DFT results

Ti₁₆Fe₁₂CoCa₃O₄₈ (P1, no. 1) was studied in r²SCAN+U, where its largest atomic moment equals 3.43 μB, its magnetisation equals 0.63 T and its lead of parallel spins over the best other order equals -3 meV per magnetic atom.